First-principles data

r2SCANh gives BaTa4O11 (P6322) a magnetic moment of 0.00 μ_B/atom.